First-principles data

hybrid DFT (HSE06) run on Ti3Ru2Ir [P4/mmm] finished: formation energy from the elements = -0.99 eV/atom
DFT (LDA) run on Ta2MnFeRu4 [I4/mmm, no. 139] (remark: doubtful: it includes the strain energy of another functional's geometry) finished: formation energy from the elements = -0.10 eV/atom
hybrid DFT (HSE06) run on Ba3HfTi2O9 [P-3m1, no. 164] finished: formation energy from the elements = -3.30 eV/atom
hybrid DFT (HSE06) run on TaNb5N6 [P-6, no. 174] finished: formation energy from the elements = -1.29 eV/atom
PET-OMAD-S+D3(BJ) (machine-learned potential) run on ordered InSe0.75S0.25 [Cm, no. 8] finished: formation energy from the elements = -0.47 eV/atom
PET-OMAD-S (machine-learned potential) run on TaSi5C6 [P3m1, no. 156] finished: formation energy from the elements = -0.14 eV/atom
r²SCAN+D4 run on CdZn6S7 [R3m, no. 160] (remark: doubtful: it includes the strain energy of another functional's geometry) finished: formation energy from the elements = -1.00 eV/atom
r²SCAN+D3(BJ) run on ordered In0.8Al0.2Sb0.2P0.8 [Imm2, no. 44] finished: formation energy from the elements = -0.36 eV/atom
SCAN+rVV10 run on PbSn4S5 [R-3m, no. 166] finished: formation energy from the elements = -0.46 eV/atom
PBEsol+D3 run on Li2CaCd2Te4 [C2/m, no. 12] (remark: doubtful: it includes the strain energy of another functional's geometry) finished: formation energy from the elements = -0.75 eV/atom
DFT (r2SCAN) run on Cd4Hg2Se2TeS3 [C2, no. 5] finished: formation energy from the elements = -0.56 eV/atom
DFT-PBEsol run on ordered Ga0.2In0.8As [Cm, no. 8] finished: formation energy from the elements = -0.21 eV/atom
PET-OMAD-S (machine-learned potential) run on ordered In0.25Al0.25Ga0.5P [Amm2, no. 38] finished: formation energy from the elements = -0.37 eV/atom
DFT (r2SCAN) run on ordered Hg0.4Zn0.6S0.4Te0.6 [Imm2, no. 44] finished: formation energy from the elements = -0.47 eV/atom
vdW-DF2 run on NbPt2S2Se4 [P3m1] (remark: doubtful: it includes the strain energy of another functional's geometry) finished: formation energy from the elements = -0.39 eV/atom
r²SCAN+D3(BJ) run on Sc3Al2GaN6 [P3m1, no. 156] finished: formation energy from the elements = -1.55 eV/atom
PET-OMAD-S (machine-learned potential) run on Zr2VC2N [P-3m1, no. 164] finished: formation energy from the elements = -1.13 eV/atom
hybrid DFT (HSE06) run on Ti4NiZn [P4/mmm, no. 123] (remark: doubtful: it includes the strain energy of another functional's geometry) finished: formation energy from the elements = -0.22 eV/atom
DFT-PBEsol run on Pb4SnSe5 [C2/m, no. 12] finished: formation energy from the elements = -0.52 eV/atom
MACE-MPA-0 (machine-learned potential) run on Cr8NiPd [Cmmm, no. 65] finished: formation energy from the elements = 0.10 eV/atom
hybrid DFT (HSE06) run on TiPdS2 [R-3m, no. 166] finished: formation energy from the elements = -1.08 eV/atom
DFT (r2SCAN) run on TaNb3C2N2 [P-6m2] finished: formation energy from the elements = -0.97 eV/atom
MACE-MPA-0 (machine-learned potential) run on InBiTe2 [R3m] finished: formation energy from the elements = -0.26 eV/atom
DFT-PBEsol run on HfPdSi [Pnma, no. 62] finished: formation energy from the elements = -1.03 eV/atom